Computed values

[r²SCAN] tetragonal IrKO4 (I41/amd): theoretical electronic band gap = 0.84 eV
[HSE] triclinic CuGe12Si16P3 (P1): theoretical electronic band gap = 0.59 eV
[HSE] monoclinic Ga2Mg2AgNOF12 (Cm): theoretical electronic band gap = 3.14 eV
[r²SCAN] tetragonal Nb8Ru2Ba4K5O30 (P4/m): theoretical electronic band gap = 0.00 eV
[HSE] rhombohedral Ru3ErO9 (R-3m) (remark: 4f levels left out): theoretical electronic band gap = 1.92 eV
[r²SCAN+U] Lu2VO5 (C2/c): theoretical electronic band gap = 1.17 eV
[r²SCAN+U] orthorhombic CrCuSrF6 (P212121): theoretical electronic band gap = 1.29 eV
[r²SCAN] Ge5Si3O16 (C2): theoretical electronic band gap = 4.77 eV
[r²SCANh] tetragonal Ag2SrO2 (I41/amd): theoretical electronic band gap = 2.53 eV
[HSE] triclinic VO2F (vanadium dioxyfluoride) (P1): theoretical electronic band gap = 3.40 eV
[r²SCAN+U] trigonal FeMn2LuSr2O9 (P-3c1): theoretical electronic band gap = 1.24 eV
[r²SCAN] hexagonal Sc2LaGe3 (P63/mmc): theoretical electronic band gap = 0.00 eV
[HSE] Ba2Co2O5 (I41/amd): theoretical electronic band gap = 3.06 eV
[r²SCAN] tetragonal TcTa2C2 (P4/nmm): theoretical electronic band gap = 0.00 eV
[HSEsol] CsBPO4F (P3): theoretical electronic band gap = 7.58 eV
[r²SCAN] cubic Ni3SiH (Pm-3m): theoretical electronic band gap = 0.00 eV
[r²SCAN] tetragonal Ti4O4N (I4/m): theoretical electronic band gap = 0.00 eV
[r²SCAN+rVV10] orthorhombic Co2LaAs3 (Amm2): theoretical electronic band gap = 0.00 eV
[HSE] Cs2MnGaO4(OH)4 (I-4): theoretical electronic band gap = 2.52 eV
[HSE] triclinic Ga3CsTe8Cl12 (P1): theoretical electronic band gap = 1.25 eV
[r²SCAN+rVV10] orthorhombic AlMn3As3 (C2221): theoretical electronic band gap = 0.41 eV
[r²SCAN] Sc16RhGa6Al9 (Fm-3m): theoretical electronic band gap = 0.00 eV
[r²SCAN+U] monoclinic VFeCoO5 (C2/c): theoretical electronic band gap = 2.01 eV
[r²SCAN+rVV10] monoclinic BiLaSbO6 (P21/c): theoretical electronic band gap = 0.97 eV
[HSE] rhombohedral CdHgTeSe (R3m): theoretical electronic band gap = 0.40 eV
[r²SCAN] hexagonal Os3Te (P63/mmc): theoretical electronic band gap = 0.00 eV
[HSE] tetragonal Tc2SrK2O5F2 (P4/nmm): theoretical electronic band gap = 2.07 eV
[r²SCAN] orthorhombic HfMg3O5 (Pmn21): theoretical electronic band gap = 3.71 eV
[HSE] hexagonal ScCaTe2 (P63/mmc): theoretical electronic band gap = 0.00 eV
[r²SCAN+rVV10] orthorhombic TiPb5O8 (Cccm): theoretical electronic band gap = 1.76 eV
[r²SCAN+rVV10] tetragonal ZnBiLaO4 (P4/nmm): theoretical electronic band gap = 0.00 eV
[GGA-PBEsol] tetragonal CoLaC (P42/mmc): theoretical electronic band gap = 0.00 eV